r2SCAN+rVV10 predicts that the reaction La(hfac)3* + 3 H* (on O) → La vacancy holding 3 H + La(hfac)3(g) at a top La atom (originally bonded to 6 O) on bare hexagonal La2O3(0001) (1.20 nm² cell) (remark: not checked against measurements; a state may be metastable; crowded by its periodic images) has an energy cost of releasing the etch product from the surface into the gas phase of 5.38 eV. HSE06-D3(BJ)//r2SCAN+rVV10 gives the reaction Ga(CH3)* + 2 F* → Ga vacancy + GaF2(CH3)(g) at a top Ga atom (originally bonded to 3 F and 2 O) on (010) surface of fluorinated β-Ga₂O₃, 11.6 F atoms/nm² (A = 1.37 nm² per surface cell) (remark: not checked against measurements; the surface is metastable, as it has a lower form) an energy cost of releasing the etch product from the surface into the gas phase of 4.11 eV. HSE06-D3(BJ)//r2SCAN+rVV10 predicts that the reaction Al(Me2amd)* + 2 F* → Al vacancy + AlF2(Me2amd)(g) (Me2amd = N,N'-dimethylacetamidinate) at a top Al atom (originally bonded to 4 F and 2 O) on glassy AlOF (restructured surface, 1.39 nm² supercell) (remark: not checked against measurements; one site of one small amorphous model) has an energy cost of releasing the etch product from the surface into the gas phase of 5.24 eV. r2SCAN+rVV10 gives the reaction Pd(CO)* + 2 Cl* → Pd vacancy + PdCl2(CO)(g) at a top Pd atom (originally bonded to 4 Cl) on α-PdCl₂ (110) (A = 1.55 nm² per surface cell) (remark: not checked against measurements) an energy cost of releasing the etch product from the surface into the gas phase of 3.63 eV. r2SCAN+rVV10 gives the reaction Zr(CF3COO)3* + F* → Zr vacancy + ZrF(CF3COO)3(g) at a top Zr atom (originally bonded to 6 F) on β-ZrF₄ (100) surface (A = 1.54 nm² per surface cell) (remark: not checked against measurements) an energy cost of releasing the etch product from the surface into the gas phase of 4.72 eV. HSE06-D3(BJ)//r2SCAN+rVV10 gives the reaction Zr(py)* + 4 F* → Zr vacancy + ZrF4(py)(g) (py = pyridine) at a top Zr atom (originally bonded to 6 F) on β-ZrF₄ (100) surface (A = 1.54 nm² per surface cell) (remark: not checked against measurements) an energy cost of releasing the etch product from the surface into the gas phase of 3.74 eV. HSE06-D3(BJ)//r2SCAN+rVV10 gives the reaction Mg(NMe3)2* + 2 Cl* → Mg vacancy + MgCl2(NMe3)2(g) at a top Mg atom (originally bonded to 5 Cl) on MgCl2(10-14) (1.56 nm² cell) (remark: not checked against measurements; a state may be metastable) an energy cost of releasing the etch product from the surface into the gas phase of 2.18 eV. ωB97M-V//r2SCAN+rVV10 predicts that the reaction In(CH3COO)3* + 3 H* (on O) → In vacancy holding 3 H + In(CH3COO)3(g) at a top In atom (originally bonded to 5 O) on bare bixbyite In2O3(111) (1.78 nm² cell) (remark: not checked against measurements; a state may be metastable) has an energy cost of releasing the etch product from the surface into the gas phase of 4.11 eV. r2SCAN+rVV10 predicts that the reaction Co(CH3)* + Cl* → Co vacancy + CoCl(CH3)(g) at a top Co atom (originally bonded to 5 Cl) on (10-14) CoCl₂ (A = 1.49 nm² per surface cell) (remark: not checked against measurements; another spin state is close in energy) has an energy cost of releasing the etch product from the surface into the gas phase of 2.27 eV. ωB97M-V//r2SCAN+rVV10 gives the reaction Hf(HCOO)2* + 2 F* → Hf vacancy + HfF2(HCOO)2(g) at a top Hf atom (originally bonded to already come out onto the surface, 6.3 Å from its site, and has 6 F) on fluorinated monoclinic HfO2(-111), with 18.3 F per nm² (in a rebuilt form of the surface, 1.31 nm² cell) (remark: not checked against measurements; the surface has many rebuilt forms, and lower ones may exist; the surface is metastable, as it has a lower form) an energy cost of releasing the etch product from the surface into the gas phase of 4.04 eV. rev-vdW-DF2//r2SCAN+rVV10 gives the reaction Sr(Me2amd)* + F* → Sr vacancy + SrF(Me2amd)(g) (Me2amd = N,N'-dimethylacetamidinate) at a top Sr atom (originally bonded to 7 F) on (111) SrF₂ (A = 1.29 nm² per surface cell) (remark: not checked against measurements) an energy cost of releasing the etch product from the surface into the gas phase of 5.20 eV. r2SCAN+rVV10 predicts that the reaction HfCl4* → Hf vacancy + HfCl4(g) at a top Hf atom (originally bonded to 5 F and 1 O) on amorphous HfO2 with 6.7 F per nm² (1.19 nm² cell) (remark: not checked against measurements; a state may be metastable; one patch of a glass that a learned potential made; the surface is metastable, as it has a lower form) has an energy cost of releasing the etch product from the surface into the gas phase of 4.06 eV. rev-vdW-DF2//r2SCAN+rVV10 predicts that the reaction CuBr* + Cl* → Cu vacancy + CuClBr(g) at a top Cu atom (originally bonded to 4 Cl) on (001) CuCl₂ (A = 1.67 nm² per surface cell) (remark: not checked against measurements; a lower magnetic state may exist; its electronic state is in doubt) has an energy cost of releasing the etch product from the surface into the gas phase of 2.72 eV. HSE06-D3(BJ)//r2SCAN+rVV10 predicts that the reaction Ga(CH3)2* + F* → Ga vacancy + GaF(CH3)2(g) at a top Ga atom (originally bonded to 5 F) on glassy GaF₃ (A = 1.39 nm² per surface cell) (remark: not checked against measurements; a state may be metastable; one site of one small amorphous model) has an energy cost of releasing the etch product from the surface into the gas phase of 2.15 eV. rev-vdW-DF2//r2SCAN+rVV10 predicts that the reaction Zn(acac)* + F* → Zn vacancy + ZnF(acac)(g) at a top Zn atom (originally bonded to 4 F and 1 O) on (10-10) surface of fluorinated wurtzite-type ZnO, 11.9 F atoms/nm² (A = 1.34 nm² per surface cell) (remark: not checked against measurements; the surface is metastable, as it has a lower form) has an energy cost of releasing the etch product from the surface into the gas phase of 2.31 eV. r2SCAN+rVV10 gives the reaction HfCl3* + F* → Hf vacancy + HfFCl3(g) at a top Hf atom (originally bonded to 6 F) on glassy HfF₄ (A = 1.39 nm² per surface cell) (remark: not checked against measurements; a state may be metastable; one site of one small amorphous model) an energy cost of releasing the etch product from the surface into the gas phase of 2.69 eV.